We ran r2SCAN on YIn₂AlN₄ (space group Cmmm, no. 65) and found that its electron effective mass is 0.14 mₑ.
When GaAsO3 (space group R3m) is calculated with SCAN, the electron effective mass is 0.37 mₑ.